PET-OMAD-S (machine-learned potential) run on ScBN2 [#160] finished: frequency of the lowest Γ-point optical mode (negative values denote imaginary frequencies) = -109.1 cm-1